Simulation summary

[DFT (PBEsol)] trigonal CoCr2Mn (P3m1): density of states within about 0.2 eV of the Fermi level = 1.393 states/eV per atom, mean Fermi velocity = 2.273 10⁵ m/s
[DFT (PBEsol)] hexagonal SiSn (P63mc), +1% uniaxial strain along [1-100]: lattice constant a = 4.254 Å, lattice constant c = 6.951 Å, density = 4.504 g/cm³, mean distance to the nearest neighbour = 2.596 Å, shortest distance from Sn to its first shell of neighbours = 2.596 Å, longest distance from Sn to its first shell of neighbours = 2.607 Å
[DFT (PBEsol)] tetragonal Ag6Mg (I4/mmm): density of states within about 0.2 eV of the Fermi level = 0.281 states/eV per atom
[DFT (PBEsol)] orthorhombic MgO5SiSn (Amm2), +2.4% uniaxial strain along [001]: hole mass (harmonic mean over directions) = 2.803 m_e
[DFT (PBE)] PdNiZn2 (Pmmm): volume = 13.3 Å³/atom
[DFT (PBEsol)] Fe2Co4InAl (R-3m), +1.2% biaxial strain in the (0001) plane: largest spin moment on one atom = 2.752 μB, energy relative to the unstrained cell = 3.881 meV/atom, mean in-plane stress, positive in tension = 4.479 GPa
[mBJ] monoclinic Al6GaP7 (Cm), -1% biaxial strain in the (010) plane: calculated band gap = 2.30 eV
[DFT (PBEsol)] MgPdZn (Imma): density = 6.813 g/cm³, mean distance to the nearest neighbour = 2.654 Å, lattice constant a = 4.963 Å, lattice constant b = 5.480 Å, lattice constant c = 7.031 Å, mean distance from the Pd site to its 12 nearest neighbours = 2.789 Å
[PBE+D3(BJ)] TaMo3S8 (P-6m2): volume = 17.7 Å³/atom
[PBE+D3(BJ)] trigonal LiSe6Ti3 (P-3m1), +2.4% biaxial strain in the (0001) plane: strain normal to the (0001) plane = -1.199 %
[HSEsol] rhombohedral bismuth arsenide (R3m): calculated band gap = 0.00 eV
[DFT (PBE)] hexagonal Fe6GaSb (P-6m2), spins ferromagnetic: volume = 13.1 Å³/atom
[DFT (PBEsol)] rhombohedral ClKPTi (R3m): lattice constant a = 3.699 Å, lattice constant c = 22.01 Å, density = 2.930 g/cm³, mean distance to the nearest neighbour = 2.665 Å, shortest distance from Cl to its first shell of neighbours = 2.744 Å, longest distance from Cl to its first shell of neighbours = 2.744 Å
[DFT (PBE)] Sc2Sb2SeS2Te3, sheet: mean distance to the nearest neighbour = 2.712 Å, height between the outermost atoms = 7.239 Å, lattice constant a = 4.049 Å, lattice constant b = 7.080 Å, mean distance from the Sc site to its 6 nearest neighbours = 2.834 Å
[PBE+D3(BJ)] trigonal ReS3SeTi (P3m1), -2% biaxial strain in the (0001) plane: volume = 17.6 Å³/atom
[MACE-MPA-0 (machine-learned potential)] Hg2PBr (R-3m): formation energy = 0.01 eV/atom
[DFT (PBE)] MgAl2CGe (P3m1): formation energy = 0.15 eV/atom
[DFT (PBEsol)] zinc(II) chloride, 2D sheet (remark: without LO-TO splitting): highest zone-center phonon = 278 cm-1
[r2SCAN meta-GGA] tetragonal BaO12Sr3V4 (P4/mmm): largest spin moment on one atom = 1.110 μB
[HSE06@PBE] orthorhombic AsNa (P212121), at 3 GPa: calculated band gap = 1.18 eV
[PET-OMat-S+D3(BJ) (machine-learned potential)] rhombohedral InSbSe2Te (R3m), on the lattice of BiSbSe2Te (remark: without LO-TO splitting): highest zone-center phonon = 180 cm-1
[r2SCAN meta-GGA] rhombohedral BGaP2 (R3m), -1% biaxial strain in the (0001) plane: volume = 15.8 Å³/atom
[PET-OMat-S (machine-learned potential)] orthorhombic CuNiZn2 (Pmmm), -2.4% biaxial strain in the (010) plane: lowest optical phonon at the zone centre (negative if imaginary) = 118.2 cm⁻¹
[PET-OMat-S (machine-learned potential)] monoclinic NbO8TaTi2 (Pm), +1.6% biaxial strain in the (100) plane: volume = 11.7 Å³/atom
[SevenNet-0 (machine-learned potential)] tetragonal BiLuPt (P42/mmc): shear modulus (Hill average) = 21.31 GPa, Young's modulus (Hill average) = 59.44 GPa, elastic constant C11 = 109.2 GPa, elastic constant C12 = 82.72 GPa, elastic constant C13 = 80.81 GPa, elastic constant C33 = 146.2 GPa
[PET-OMAD-S (machine-learned potential)] orthorhombic HfMoN (Pmn21): formation energy = -0.99 eV/atom
[DFT (PBE)] rhombohedral Hf2O10Ti3 (R-3m), at 15 GPa: volume = 9.5 Å³/atom
[PET-OMat-S (machine-learned potential)] B27 titanium monosilicide, -1% uniaxial strain along [010]: lowest optical phonon at the zone centre (negative if imaginary) = 167.5 cm⁻¹
[Stillinger-Weber (force field)] SeTeW, 2D sheet, +0.8% biaxial strain in its plane: lowest optical phonon at the zone centre (negative if imaginary) = 130.5 cm⁻¹
[DFT-LDA] monoclinic sodium chromium oxide (C2/m): largest spin moment on one atom = 2.886 μB
[optB88-vdW] tetragonal Al2CoMn (P4/mmm), -1.2% biaxial strain in the (110) plane: magnetic moment = 0.35 μB/atom
[PET-OMAD-S (machine-learned potential)] monoclinic SbSc3SeTe5 (Cm): shear modulus (Hill average) = 18.45 GPa, Young's modulus (Hill average) = 44.68 GPa, Poisson's ratio (Hill average) = 0.211, longitudinal speed of sound in a polycrystal = 2.988 km/s, transverse speed of sound in a polycrystal = 1.809 km/s, elastic Debye temperature = 194.5 K